delta-PbCsI$_{3}$ was studied in revTPSS, where its calculated band gap equals 2.65 eV.
Within r2SCAN0, ErCl$_{3}$ (C2/m) (remark: 4f levels left out) is found to have a calculated band gap of 7.44 eV.
wurtzite CuH was studied in PBE0, where its calculated band gap equals 2.20 eV.
Within HSE06+D3, EuSe2 (I4/mcm) is found to have a calculated band gap of 0.63 eV.